Formula; System; Theory; Remark; Equilibrium charge state over the entire bandgap of amorphous In₃GaZn₂O₈ [e]
substitutional Al on an In site near the amorphous HfO₂/amorphous In₃GaZn₂O₈ interface; 0.6 Å into the amorphous In3GaZn2O8 from interface 2, at a site bonded to 6 O; TASK; "one site in one model; shallow levels aren't counted"; 0.00